Simulation summary

Crystal; System; Method; Remark; Result
Si₄O₅N₂ (amorphous); reaction Si-N + HF → Si-F + H-N of one molecule with one Si-N bond, at one 1.73 Å bond picked as typical, with the attacked Si bonded to 2 O and 2 N, and the leaving N to 3 Si at angles of 107° and 129° to the bond, at the transition state; r2SCAN+rVV10; "a learned potential made the glass; the attacked bond doesn't fully break"; "imaginary wavenumber with the rest of the glass held still 783 cm-1; distance from the attacked Si to the leaving N 1.84 Å; distance from the attacked Si to the molecule's F 2.02 Å; distance from the molecule's F to the transferred H 1.24 Å; distance from the leaving N to the transferred H 1.23 Å"
porous carbon-doped oxide (SiCOH) with a methyl-to-silicon ratio of 2:3 (Si₂₇C₁₈O₄₅H₅₄ supercell); reaction Si-O + NH3 → Si-NH2 + H-O of one molecule with one Si-O bond, at the saddle point for cleaving one typical 1.62 Å bond of a 141° Si–O–Si bridge, attacked Si center with 3 O and 1 C ligands, leaving O linked to 2 Si; r2SCAN+rVV10; the glass is a bond-switching model; "imaginary wavenumber with the rest of the glass held still 468 cm-1; distance from the attacked Si to the leaving O 2.25 Å; distance from the attacked Si to the molecule's N 1.85 Å; distance from the molecule's N to the transferred H 1.17 Å; distance from the leaving O to the transferred H 1.31 Å"
a-SiO₂ with OH:Si = 1:6 (Si₃₆O₇₅H₆ cell); reaction Si-OH + NH3 → Si-NH2 + H2O of one molecule with one Si-OH bond, at one 1.61 Å bond picked as typical, with the attacked Si bonded to 4 O, and the leaving O to 1 H and 1 Si at an angle of 119° to the bond, at the transition state; r2SCAN+rVV10; the glass is a bond-switching model; "imaginary wavenumber with the rest of the glass held still 155 cm-1; distance from the attacked Si to the leaving O 1.87 Å; distance from the attacked Si to the molecule's N 1.81 Å; distance from the molecule's N to the transferred H 1.77 Å; distance from the leaving O to the transferred H 1.01 Å"
amorphous Si₄₀C₄₄H₆₀ (SiC:H, [H] = 42 at.%); reaction Si-H + HF → Si-F + H2 of one molecule with one Si-H bond, at one 1.49 Å bond picked as typical, with the attacked Si bonded to 2 H and 2 C, and the leaving H to 1 Si, at the transition state; r2SCAN+rVV10; the glass is a bond-switching model; "imaginary wavenumber with the rest of the glass held still 732 cm-1; distance from the attacked Si to the leaving H 1.73 Å; distance from the attacked Si to the molecule's F 2.12 Å; distance from the molecule's F to the transferred H 1.28 Å; distance from the leaving H to the transferred H 0.91 Å"
CaMgSi₂O₆ (amorphous); reaction Ca-O + H2O → Ca-OH + H-O of one molecule with one Ca-O bond, at one 2.36 Å bond picked as typical, with the attacked Ca bonded to 6 O, and the leaving O to 1 Si, 1 Mg and 1 Ca at angles of 104° and 129° to the bond, at the transition state; r2SCAN+rVV10; "a learned potential made the glass; other bonds change too; the attacked bond doesn't fully break"; "imaginary wavenumber with the rest of the glass held still 82 cm-1; distance from the attacked Ca to the leaving O 2.61 Å; distance from the attacked Ca to the molecule's O 2.32 Å; distance from the molecule's O to the transferred H 2.06 Å; distance from the leaving O to the transferred H 1.01 Å"
organosilicate glass (SiCOH) with one methyl group to three Si (modelled as Si30C10O55H30); reaction Si-CH3 + H2O → Si-OH + CH4 of one molecule with one Si-CH3 bond, at one 1.83 Å bond picked for a low transition state, with the attacked Si bonded to 3 O and 1 C, and the leaving C to 3 H and 1 Si at angles of 109°, 111° and 113° to the bond, at the transition state; r2SCAN+rVV10; the glass is a bond-switching model; "imaginary wavenumber with the rest of the glass held still 1119 cm-1; distance from the attacked Si to the leaving C 2.20 Å; distance from the attacked Si to the molecule's O 1.78 Å; distance from the molecule's O to the transferred H 1.13 Å; distance from the leaving C to the transferred H 1.48 Å"
SiBCN glass (H atomic fraction 8%, model stoichiometry Si₂₈B₂₄N₅₄C₈H₁₀); reaction B-N + H2O → B-OH + H-N of one molecule with one B-N bond, at one 1.45 Å bond picked for a low transition state, with the attacked B bonded to 3 N, and the leaving N to 1 H and 2 B at angles of 104° and 118° to the bond, at the transition state; r2SCAN+rVV10; "the glass is a bond-switching model; the attacked bond doesn't fully break"; "imaginary wavenumber with the rest of the glass held still 1350 cm-1; distance from the attacked B to the leaving N 1.55 Å; distance from the attacked B to the molecule's O 1.63 Å; distance from the molecule's O to the transferred H 1.19 Å; distance from the leaving N to the transferred H 1.39 Å"
B-doped silica glass with B/Si = 4/15 (simulated as Si₃₀B₈O₇₂); reaction B-O + H2O → B-OH + H-O of one molecule with one B-O bond, at one 1.37 Å bond picked for a low product, with the attacked B bonded to 3 O, and the leaving O to 2 B at an angle of 130° to the bond, at the transition state; r2SCAN+rVV10; the glass is a bond-switching model; "imaginary wavenumber with the rest of the glass held still 1100 cm-1; distance from the attacked B to the leaving O 1.65 Å; distance from the attacked B to the molecule's O 1.54 Å; distance from the molecule's O to the transferred H 1.26 Å; distance from the leaving O to the transferred H 1.19 Å"
hydrogenated a-SiCN containing 39 atom % H (Si₃₆N₂₂C₂₈H₅₄ supercell); reaction Si-C + HBr → Si-Br + H-C of one molecule with one Si-C bond, saddle-point configuration for scission of one 1.87 Å bond selected as typical, 1 N and 3 C on the attacked Si, 2 H and 2 Si on the outgoing C, whose other bonds start at 105°, 113° and 117° to it; r2SCAN+rVV10; "the glass is a bond-switching model; other bonds change too; the highest of 2 saddles"; "imaginary wavenumber with the rest of the glass held still 78 cm-1; distance from the attacked Si to the leaving C 2.69 Å; distance from the attacked Si to the molecule's Br 3.14 Å; distance from the molecule's Br to the transferred H 2.37 Å; distance from the leaving C to the transferred H 1.11 Å"
amorphous Si₄₂C₁₀O₆₄ cell representing H-free SiOC with 9 at.% C; reaction Si-O + H2 → Si-H + H-O of one molecule with one Si-O bond, at the saddle point for breaking a typical 1.61 Å bond between the Si under attack (4 O neighbors) and the leaving O (2 Si neighbors, bond angle 129°); r2SCAN+rVV10; "the glass is a bond-switching model; the attacked bond doesn't fully break"; "imaginary wavenumber with the rest of the glass held still 1024 cm-1; distance from the attacked Si to the leaving O 1.83 Å; distance from the attacked Si to the molecule's attacking H 1.66 Å; distance from the molecule's attacking H to the transferred H 1.12 Å; distance from the leaving O to the transferred H 1.13 Å"
SrTiO₃ (amorphous); reaction Ti-O + H2O → Ti-OH + H-O of one molecule with one Ti-O bond, at one 1.78 Å bond picked as typical, with the attacked Ti bonded to 4 O, and the leaving O to 1 Ti and 3 Sr at angles of 99°, 108° and 133° to the bond, at the transition state; r2SCAN+rVV10; "a learned potential made the glass; other bonds change too; the attacked bond doesn't fully break"; "imaginary wavenumber with the rest of the glass held still 107 cm-1; distance from the attacked Ti to the leaving O 1.92 Å; distance from the attacked Ti to the molecule's O 2.46 Å; distance from the molecule's O to the transferred H 1.42 Å; distance from the leaving O to the transferred H 1.07 Å"
CH₂-bridged OSG (SiCOH) with CH₂ at 25% of the bridging sites (modeled as Si₃₂C₁₆O₄₈H₃₂); reaction Si-C + HF → Si-F + H-C of one molecule with one Si-C bond, saddle-point configuration for scission of one 1.86 Å bond selected as typical, 2 O and 2 C on the attacked Si, 2 H and 2 Si on the outgoing C, whose other bonds start at 108°, 110° and 118° to it; r2SCAN+rVV10; the glass is a bond-switching model; "imaginary wavenumber with the rest of the glass held still 567 cm-1; distance from the attacked Si to the leaving C 2.19 Å; distance from the attacked Si to the molecule's F 2.02 Å; distance from the molecule's F to the transferred H 1.27 Å; distance from the leaving C to the transferred H 1.26 Å"
borophosphosilicate glass with three B and two P to 14 Si (modelled as Si28B6P4O75); reaction B-O + H2 → B-H + H-O of one molecule with one B-O bond, at one 1.35 Å bond picked for a low transition state, with the attacked B bonded to 3 O, and the leaving O to 1 B and 1 Si at an angle of 134° to the bond, at the transition state; r2SCAN+rVV10; "the glass is a bond-switching model; the highest of 2 saddles; the attacked bond doesn't fully break"; "imaginary wavenumber with the rest of the glass held still 275 cm-1; distance from the attacked B to the leaving O 1.42 Å; distance from the attacked B to the molecule's attacking H 1.39 Å; distance from the molecule's attacking H to the transferred H 0.99 Å; distance from the leaving O to the transferred H 2.30 Å"
Si₃N₄ (amorphous); reaction Si-N + H2 → Si-H + H-N of one molecule with one Si-N bond, at the saddle point of the reaction at a single typical 1.75 Å bond, target Si 4-fold coordinated by N, leaving N 3-fold by Si at 113° and 123° to the bond; r2SCAN+rVV10; "a learned potential made the glass; the attacked bond doesn't fully break"; "imaginary wavenumber with the rest of the glass held still 1406 cm-1; distance from the attacked Si to the leaving N 1.90 Å; distance from the attacked Si to the molecule's attacking H 1.69 Å; distance from the molecule's attacking H to the transferred H 1.08 Å; distance from the leaving N to the transferred H 1.30 Å"
amorphous Zr2Al2O7; reaction Al-O + NH3 → Al-NH2 + H-O of one molecule with one Al-O bond, at one 1.96 Å bond picked as typical, with the attacked Al bonded to 5 O, and the leaving O to 1 Al and 2 Zr at angles of 102° and 139° to the bond, at the transition state; r2SCAN+rVV10; "a learned potential made the glass; other bonds change too; the attacked bond doesn't fully break"; "imaginary wavenumber with the rest of the glass held still 643 cm-1; distance from the attacked Al to the leaving O 2.82 Å; distance from the attacked Al to the molecule's N 1.93 Å; distance from the molecule's N to the transferred H 2.15 Å; distance from the leaving O to the transferred H 0.97 Å"
HfO₂ (amorphous); reaction Hf-O + H2O → Hf-OH + H-O of one molecule with one Hf-O bond, TS, one site selected for low E_TS: d(Hf–O) = 2.08 Å, CN(attacked Hf) = 6 O, CN(leaving O) = 3 Hf, angles to the bond 106° and 147°; r2SCAN+rVV10; "a learned potential made the glass; other bonds change too; the attacked bond doesn't fully break"; "imaginary wavenumber with the rest of the glass held still 103 cm-1; distance from the attacked Hf to the leaving O 2.22 Å; distance from the attacked Hf to the molecule's O 2.26 Å; distance from the molecule's O to the transferred H 1.34 Å; distance from the leaving O to the transferred H 1.12 Å"